{"formula": "RbCsBr2I4", "sg": "R-3m", "xc": "LDA", "mean electron mass [m_e]": 0.53}
{"formula": "Lu", "sg": "P63/mmc", "case": "-0.75% uniaxial strain parallel to [11-20]", "xc": "PBEsol", "remark": "without LO-TO splitting", "top optical phonon [cm-1]": 126}
{"formula": "Cd2Zn3Se5", "sg": "I-4m2", "case": "+1.2% biaxial strain in the (001) plane", "xc": "PBEsol", "mean electron mass [m_e]": 0.07}
{"formula": "Fe5Al3", "sg": "Im-3m", "xc": "r2SCAN", "net moment [μB/atom]": 1.51}
{"formula": "Au7Ag2", "sg": "P-31m", "xc": "MACE-MPA-0 (machine-learned potential)", "shear modulus (Hill average) [GPa]": 22.46, "Young's modulus (Hill average) [GPa]": 63.43, "elastic constant C11 [GPa]": 156.9, "elastic constant C12 [GPa]": 106.2, "elastic constant C13 [GPa]": 97.97, "elastic constant C33 [GPa]": 162.8}
{"formula": "Ga2In3AsSb4", "sg": "R3m", "case": "+1% biaxial strain parallel to (0001), zero out-of-plane strain", "xc": "r2SCAN", "mean distance to the nearest neighbour [Å]": 2.684, "shortest distance from As to its first shell of neighbours [Å]": 2.471, "longest distance from As to its first shell of neighbours [Å]": 2.722}
{"formula": "TiZr3O8", "sg": "P-43m", "case": "biaxially strained by +1.2% in the (001) plane", "xc": "PBEsol", "energy relative to the unstrained cell [meV/atom]": 3.807, "mean in-plane stress, positive in tension [GPa]": 4.954}
{"formula": "Al2CuAgS4", "sg": "I-42m", "case": "at 10 GPa", "xc": "SOGGA", "hole mass (harmonic mean over directions) [m_e]": 0.526}
{"formula": "AlCdY", "sg": "P63/mmc", "xc": "PBEsol", "density of states within about 0.2 eV of the Fermi level [states/eV per atom]": 0.708}
{"formula": "La2NiVO6", "sg": "R-3", "xc": "HSE06", "remark": "not the ground state", "largest spin moment on one atom [μB]": 1.726}
{"formula": "AlInIr2Ti2Mg2", "sg": "P-4m2", "case": "biaxially strained by +0.5% in the (001) plane", "xc": "LAK", "onset of strong absorption (10 per μm) [eV]": 1.602, "reflectance at 589 nm [%]": 56.97, "refractive index at 589 nm": 5.825, "extinction coefficient at 589 nm": 2.751, "refractive index at 193 nm": 1.448, "extinction coefficient at 193 nm": 2.390}
{"formula": "PoBiBr", "sg": "P3m1", "case": "+2% uniaxial strain along [11-20]", "xc": "r2SCAN+rVV10", "hole mass (harmonic mean over directions) [m_e]": 0.893, "median energy of the optical transitions [eV]": 3.260, "energy relative to the unstrained cell [meV/atom]": 1.639, "uniaxial stress, positive in tension [GPa]": 0.743}
{"formula": "C4H7I2NS2", "sg": "Cc", "case": "+0.8% uniaxial strain along [010]", "xc": "HSE06", "theoretical smallest direct gap [eV]": 3.251}
{"formula": "Lu2SnO", "sg": "P4/nmm", "xc": "SevenNet-l3i5 (machine-learned potential)", "volume [Å³/atom]": 20.4}
{"formula": "BiSnSc4Te2", "sg": "P2/m", "xc": "PBEsol", "density of states within about 0.2 eV of the Fermi level [states/eV per atom]": 0.358}
{"formula": "Ni4Mo5", "sg": "I4/mmm", "xc": "PBEsol", "volume [Å³/atom]": 13.1}
{"formula": "As2SbTe3", "sg": "P-3m1", "xc": "r2SCAN+rVV10", "theoretical band gap [eV]": 0.00}
{"formula": "Tl2TeS4", "sg": "C2/m", "xc": "HSE06+D3", "theoretical band gap [eV]": 1.34}
{"formula": "Ta2AlScO8", "sg": "P2", "xc": "PBEsol", "energy of formation [eV/atom]": -3.14}
{"formula": "Ni2Pt2Co3Mn", "sg": "P-4m2", "xc": "r2SCAN", "remark": "without LO-TO splitting", "top optical phonon [cm-1]": 248}
{"formula": "Sc3Fe2Au", "sg": "P4/mmm", "xc": "PET-OMat-S (machine-learned potential)", "lowest optical phonon at the zone centre (negative if imaginary) [cm⁻¹]": 69.54}
{"formula": "C12H14N4O6Zn", "sg": "P-1", "xc": "DD-r2SCANH", "theoretical band gap [eV]": 5.99}
{"formula": "SnCuNi2", "sg": "Fm-3m", "case": "+3% uniaxial deformation along [110], cell otherwise fixed", "xc": "HSE06", "theoretical band gap [eV]": 0.00}
{"formula": "C18H16N4O2", "sg": "P-1", "xc": "optB86b-vdW", "remark": "doubtful", "hole mass (harmonic mean over directions) [m_e]": 4.481}
{"formula": "Co7W", "sg": "Fm-3m", "xc": "PET-OMat-S (machine-learned potential)", "longitudinal speed of sound in a polycrystal [km/s]": 5.458, "transverse speed of sound in a polycrystal [km/s]": 3.086, "elastic Debye temperature [K]": 455.2}
{"formula": "MoW3Se6Te2", "sg": "Pmm2", "case": "+4.5% shear, axes [010] and [001]", "xc": "r2SCAN+rVV10", "mean electron mass [m_e]": 0.59}
{"formula": "CuCoLa2Mg", "sg": "P4/mmm", "xc": "PBEsol+DMFT", "theoretical band gap [eV]": 0.00}
{"formula": "CoIn2S4", "sg": "I-4", "xc": "r2SCAN", "remark": "doubtful", "mean electron mass [m_e]": 1.13}
{"formula": "MoWO6", "case": "2D sheet, under an in-plane biaxial strain of +1.6%", "xc": "HSE12s", "remark": "doubtful", "ionization energy [eV]": 9.68}
{"formula": "IrNi7", "sg": "P4/mmm", "xc": "HSE06", "remark": "doubtful: it includes the strain energy of another functional's geometry", "energy of formation [eV/atom]": 0.05}
{"formula": "Cu3BaO4", "sg": "Cmmm", "case": "-2.25% uniaxial strain parallel to [100]", "xc": "HSE06", "remark": "doubtful", "largest spin moment on one atom [μB]": 0.644}
{"formula": "BiAuCa", "sg": "P63/mmc", "xc": "SevenNet-0 (machine-learned potential)", "elastic constant C44 [GPa]": 10.08, "Poisson's ratio (Hill average)": 0.406, "longitudinal speed of sound in a polycrystal [km/s]": 2.610, "transverse speed of sound in a polycrystal [km/s]": 1.038, "elastic Debye temperature [K]": 115.1}